Computed values

V_O in a-In-Ga-Zn-O (In:Ga:Zn = 1:1:2), S5 (162-atom structural model) by HISS + transition-state theory with r2SCAN prefactors (remark: a learned potential made the glass; not checked against measurements) → base-10 logarithm of the defect diffusivity in cm²/s at 100 °C in the +2 charge state -19.9, base-10 logarithm of the defect diffusivity in cm²/s at 200 °C in the +2 charge state -15.9, base-10 logarithm of the defect diffusivity in cm²/s at 300 °C in the +2 charge state -13.3, base-10 logarithm of the defect diffusivity in cm²/s at 400 °C in the +2 charge state -11.6
second transition state in the aqueous cleavage of the Si-Si bond of Si(SiH3)(OH)2-SiH3 (a cluster model of silicon) by HF with H3O⁺, 3 further explicit waters, etchant at 1 mol/L, its parts already together, associative path; at this point: Si-Si breaks and 2 H transfers by B3LYP-D4/C-PCM → Si–Si distance to the leaving group 3.511 Å, abs(ν_imag) 62 cm⁻¹
perovskite KNbO3, (001) film at +1% biaxial strain, space group Amm2, pseudocubic axes a ≤ b, single domain at 0 K and fixed strain by DFT-PBEsol (remark: the same calculation in r2SCAN+rVV10 missed its lab check; functionals disagree over twofold along one direction; the cell is polar, so this may be a frozen ferroelectric's response) → mean static relative permittivity 144, static dielectric constant perpendicular to the film 380, static relative permittivity along the a axis 26.5, static κ along the b axis 26.5, static relative permittivity along the c axis 380
clean Ru(0001), O atom (bonded to C and Si) of intact adsorbed Si(OEt)4, θ = 0.99 nm⁻² by RPBE ΔSCF on r2SCAN+rVV10 geometries (remark: its lab check passed, but had no case like this; the hole is probably overscreened in this small cell; a charge-transfer final state, so the main line may lie higher) → binding energy of the O 1s photoemission line (zero at the Fermi level, calibrated using one measured line) 533.60 eV
a shorted capacitor of polar (Pca21) Hf0.5Zr0.5O2 (001) between Ta(110) electrodes, 8 cation planes thick, ordered alloy, bcc Ta strained to fit the film, abrupt single-domain model, polarization counted from cubic fluorite by TASK on r2SCAN+rVV10 geometries (remark: not checked against measurements) → out-of-plane electric field Ez inside the film (negative if antiparallel to P) 2.3 MV/cm
tetragonal BaTiO3 [P4mm], Y on Ba's site by DD-RSH-CAM (remark: the perfect host is probably unstable at 0 K) → minimum Y–O interatomic distance in charge state +1 2.25 Å, off-centre displacement of the Y atom at charge +1 0.58 Å, minimum Y–O interatomic distance in charge state 0 2.24 Å, off-centre displacement of the Y atom at charge 0 0.59 Å
gaseous MeCpH, 10 Pa in 100 Pa of N2, MeCpH: 1-methylcyclopentadiene by unimolecular rate theory on PBE0-D3(BJ) (remark: the same calculation in ωB97M-V missed its lab check on main-group rates; faster routes may be missing) → log10 of an upper bound on the total one-step unimolecular decomposition rate in s⁻¹ at 100 °C -28.1, log10 of an upper bound on the total one-step unimolecular decomposition rate in s⁻¹ at 200 °C -18.5, log10 of an upper bound on the total one-step unimolecular decomposition rate in s⁻¹ at 300 °C -12.3, log10 of an upper bound on the total one-step unimolecular decomposition rate in s⁻¹ at 400 °C -7.9, T(k_tot,upper = 0.01 s⁻¹) for one-step unimolecular decomposition 605 °C
fcc Au0.917Pt0.083 with random site occupancy by DFT-r2SCAN → mean Bader partial charge of Au 0.01 e, mean Bader partial charge of Pt -0.11 e
clean Ir(111), reacted SiH2I2 (split into SiH (on Ir), H (on Ir) and 2 × I (on Ir)), θ = 0.98 nm⁻² by r2SCAN on r2SCAN+rVV10 geometries (remark: other products may be lower) → adsorbate-modified work function 4.47 eV
2H-WSe2 (P63/mmc) with Ta on 4.17% of the W sites (6.7×10²⁰ cm⁻³), bulk layered crystal, periodic array of neutral dopants, at the undoped r2SCAN+rVV10 lattice, no spin-orbit coupling by LAK on r2SCAN+rVV10 geometries (remark: not checked against measurements) → band velocity at EF normalised to the undoped value after correction for band folding by the dopant array 0.95, Fermi-surface spectral weight of the unfolded band 84 %, Ta contribution to the band at the Fermi level 6.2 %, projection of the pristine host band onto the atom the dopant replaces, at the Fermi surface 3.1 %
aqueous reaction HF + H16Si10 (SMILES [SiH2]1[SiH]2[SiH2][SiH]3[SiH2][SiH]1[SiH2][SiH]([SiH2]2)[SiH2]3) → H15FSi10 (SMILES F[Si]12[SiH2][SiH]3[SiH2][SiH]([SiH2][SiH]([SiH2]3)[SiH2]1)[SiH2]2) + H2, undissociated species, c = 1 mol/L, pure H2O as implicit solvent only by LC-ωPBE-D3(BJ)/SMD//B3LYP-D4 (remark: checked against only a few measurements; the continuum hydrates HF too weakly) → free-energy change ΔG from reactants to products at 25 °C -63.1 kJ/mol
a free-standing (-111) film of 5 cation layers cut from monoclinic (P21/c) ZrO2, at +3% biaxial strain, bare by r2SCAN+rVV10 (remark: not checked against measurements) → mean cation–anion bond length in cation layer 1 (numbered from the surface, average of the two faces) 2.138 Å, mean cation–anion bond length in cation layer 2 (numbered from the surface, average of the two faces) 2.157 Å, mean cation–anion bond length in cation layer 3 (numbered from the surface, average of the two faces) 2.155 Å
Ni2HfSb [P63/mmc], r2SCAN structure by LAK + Boltzmann transport with a constant mean free path (remark: not checked against measurements) → transverse orbital magnetoresistance ratio averaged over three axes for field times mean free path of 100 T nm 1.4 %, transverse orbital magnetoresistance ratio averaged over three axes for field times mean free path of 1000 T nm 33 %, orbital Δρ∥/ρ0 averaged over three axes at Bℓ = 100 T·nm 0.39 %, orbital Δρ∥/ρ0 averaged over three axes at Bℓ = 1000 T·nm 10 %
zinc-blende gallium monoarsenide [F-43m, no. 216], O_i defect, charge -2, atom: As with 4 Ga at 2.42 to 2.45 Å and 1 O at 2.97 Å, 3.0 Å from the defect by r2SCAN ΔSCF (remark: such values missed their lab check; one k-point can split like atoms by about 0.3 eV) → As 3d core-electron binding energy shift (ΔCEBE) relative to the pristine lattice -0.69 eV, As 3d BE shift due to initial-state effects, relative to the perfect lattice -0.70 eV, final-state term of the As 3d CLS (referenced to the defect-free bulk) 0.01 eV
ordered Hf0.5Zr0.5O2 [Pc, no. 7], N_O–C_O center, polar orthorhombic phase, Hf and Zr in alternate (001) planes, charge +1, on the O site with 2 Hf at 2.12 to 2.24 Å and 2 Zr at 2.15 to 2.26 Å and the O site with 2 Hf at 2.13 to 2.25 Å and 2 Zr at 2.13 to 2.26 Å, atom: C with 1 N at 1.32 Å, 2 Zr at 2.20 to 2.23 Å and 2 Hf at 2.52 to 2.88 Å, part of the defect by HSE06 ΔSCF on r2SCAN geometries (remark: such values missed their lab check) → ΔEB(C 1s) relative to C_O (q = -2) 4.91 eV
Si(100)-(2×1) with H-Si-Si-H surface dimers (one H per dimer atom), reaction Si-H* + MoO2Cl2 → Si-MoO2Cl* + HCl at a full inhibitor layer of butylphosphonic acid (bound by BuPO3H2 + H* → PC4H10O3* + H2; 5.1 per nm²), 1.18 nm² surface unit cell by rev-vdW-DF2//r2SCAN+rVV10 (remark: not checked against measurements; from a constrained structure, not a true saddle; other bonds change too) → transition-state energy relative to the separated reactants 4.37 eV, reaction barrier from the adsorbed state 4.65 eV, ΔETS, inhibited minus uninhibited surface, each at its best site 3.66 eV
amorphous InGaZnO4 quenched at 3 K/ps, O atom (bonded to 1 Ga and 2 Zn; 3.22 Å from the defect) at an O vacancy (charge +2; the missing O was bonded to 1 In and 2 Ga; nearest metals Ga at 2.2 Å, In at 2.5 Å, Ga at 2.7 Å, Ga at 3.2 Å and In at 3.7 Å) by LAK on r2SCAN geometries (remark: such values missed their lab check; a learned potential made the glass; includes a lasting rearrangement of the glass) → ¹⁷O NMR quadrupolar coupling parameter C_Q 3.18 MHz
2-atom Ru cluster on TiN(111), with a full layer of O in the places of the next N, and H on one O in three, lowest-energy isomer identified, without surface reaction by DFT-PBEsol (remark: the same calculation in r2SCAN+rVV10 missed its lab check; rests on an intact structure that is metastable against reacting with the surface; an idealized termination) → energy gain per atom on clustering of isolated adatoms (positive if clustering is favourable) 0.48 eV, E_detach (one atom to an isolated adatom) 0.97 eV, excess energy per atom relative to the bulk metal 4.50 eV, per-atom atomization energy of the supported cluster, to free atoms and the bare surface 3.27 eV
TiCl4 adsorbed on GaN(0001), with three F for every four top Ga atoms, coverage 0.95 per nm², intact by rev-vdW-DF2//r2SCAN+rVV10 (remark: not checked against measurements; partly dissociated, with a bond stretched by over 18%; the slab has an unscreened polarization field; a bond of the surface opens) → energy of adsorption, negative when adsorption is favorable -1.93 eV
bare Cu(111), reaction iPrOH → OiPr* + H* (by O-H scission; iPrOH = isopropanol), 0.88 nm² cell by r2SCAN+rVV10 → dTS(O–H) of the bond cleaved in the reaction 1.37 Å, lower bound on ν_imag of the transition state 1331 cm⁻¹, zero-point correction to the TS energy referenced to the separated reactants -0.20 eV
acetylacetone (enol) adsorbed on chlorinated monoclinic HfO2(-111), with 2.3 terminal Cl and 6.9 bridging Cl per nm², undissociated, 0.76 molecules/nm² by RPA+rSE@PBEsol//r2SCAN+rVV10 (remark: not checked against measurements) → energy of adsorption, negative when adsorption is favorable -0.55 eV
gaseous RhOCl, name: chlorooxorhodium by binary-encounter-Bethe (BEB) theory on Hartree-Fock orbitals with an ωB97M-V threshold (remark: not checked against measurements; its ionization threshold is unsure; Hartree-Fock's electronic state may differ from DFT's) → total ionization cross section at an incident electron energy of 12 eV 0.356 Å², total ionization cross section at an incident electron energy of 15 eV 1.34 Å², total ionization cross section at an incident electron energy of 20 eV 3.33 Å², total ionization cross section at an incident electron energy of 30 eV 6.10 Å², total ionization cross section at an incident electron energy of 50 eV 8.50 Å², total ionization cross section at an incident electron energy of 70 eV 9.13 Å²
B1 MgO, (111) film coherently strained to VN, space group R-3m by DFT (LDA) (remark: not checked against measurements) → strain energy referenced to the fully relaxed, stress-free cell 40.4 meV per formula unit, average biaxial stress (+ tensile, − compressive) -13.4 GPa, misfit strain um (biaxial, um > 0 for tension) -2.81 %
bare W(110), MoCl5 adsorbed on a full inhibitor layer of methanethiol (bound by MeSH → CH3S* + ½ H2; 8.1 per nm²), 1.48 nm² cell by transition-state theory on rev-vdW-DF2//r2SCAN+rVV10 (remark: not checked against measurements; each molecule is taken to wait as the bound ion; the adsorbed precursor is ionized, so this holds only at about one per cell; with estimated vibrations) → Arrhenius activation energy for molecular desorption (400 °C) 1.71 eV, log10 k_des (k_des in s⁻¹) for desorption of the intact molecule at 250 °C 0.3, log10 k_des (k_des in s⁻¹) for desorption of the intact molecule at 400 °C 4.0, log10 k_des (k_des in s⁻¹) for desorption of the intact molecule at 550 °C 6.4
elementary step CH3N(CH3)CHCHN(CH3)CH3* → CH3N(CH2)CHCHN(CH3)CH3* + H* on the Ni-terminated (100) surface of δ-Ni2Si (axes b < a < c) by rev-vdW-DF2 → C-H bond length in the transition state (breaking bond) 1.57 Å, transition-state imaginary-mode wavenumber with immobile slab atoms, sign dropped 906 cm⁻¹, net Bader charge of the adsorbate at the transition state 0.10 e, zero-point energy contribution to the forward activation barrier -0.19 eV
cobalt monosilicide (CoSi) [P213, no. 198], jump of one host Co atom into a neighboring Co vacancy, d = 2.7 Å, Δ(x, y, z) = (0.21, -0.29, 0.5) in fractional coordinates by RPBE + a wind-force scattering model (remark: the same calculation in r2SCAN missed its lab check; the scattering model may not suit this case; may be far off, as the crystal has few carriers; its sign is often wrong in transition metals) → electromigration wind-force coefficient K, Z*_wind × ρ, with j parallel to the jump vector (negative = force in the direction of electron flow) -536 micro-ohm cm
ZnO (P63mc) with Hf on 2.08% of the Zn sites (8.8×10²⁰ cm⁻³), periodic array of neutral dopants, at the undoped r2SCAN lattice, no spin-orbit coupling by TASK on r2SCAN geometries (remark: not checked against measurements) → number of free electrons donated by each dopant atom 2
gaseous CoCp(CO)(PH3)⁺, doublet, cation of: carbonyl(cyclopentadienyl)(phosphine)cobalt by ωB97X-D3(BJ) → min. Co-C distance (centre to ligand) 1.833 Å, longest Co–C distance from the central atom to a ligand 2.139 Å, distance between Co and P 2.211 Å, ∠C–Co–Cp 127 deg, C–Co–P angle 99 deg, Cp–Co–P bond angle 128 deg
amorphous In-Ga oxide (In:Ga = 1:5), Ga atom (bonded to 5 O; to 4 O without the defect; 2.56 Å from the defect) at an O vacancy holding one H (charge -1; as H on metal; the missing O was bonded to 3 Ga; nearest metals Ga at 1.9 Å, Ga at 2.0 Å, Ga at 2.6 Å, Ga at 3.2 Å and Ga at 3.4 Å) by HSE06 on r2SCAN geometries (remark: such values missed their lab check; a learned potential made the glass; metals trap two of the electrons, and in HSE06 such forms are almost never as stable as charge +1) → ⁷¹Ga quadrupolar coupling constant C_Q 11.7 MHz
wurtzite AlN doped with 16.7% Lu on the cation sites, film orientation (0001), +3% biaxial strain, single quasi-random Al40Lu8N48 supercell, mono-domain by DFT-r2SCAN (remark: the same calculation in r2SCAN+rVV10 missed its lab check) → d33,f along the film normal 10.88 pm/V
gaseous IrCl4, name: iridium tetrachloride by B2GP-PLYP-D3(BJ)//ωB97X-D3(BJ) → electronic energy difference E(doublet) − E(quartet) 0.19 eV
clean InN(10-10), reaction Mg(C5H5)2(g) → MgC5H5* + C5H5* (dissociative adsorption; MgC5H5 goes to the N atom and C5H5 to the In atom) at two bonded surface atoms (bare In and bare N), 1.61 nm² cell by rev-vdW-DF2//r2SCAN+rVV10 (remark: r2SCAN+rVV10 missed its lab check on barriers; a higher saddle may lie on the way; the saddle covers only a later part of the step; the saddle may be that of another motion) → transition-state energy relative to an intermediate 0.76 eV, transition-state energy relative to the separated reactants -2.32 eV, ΔE‡_rev (referenced to an intermediate) 0.11 eV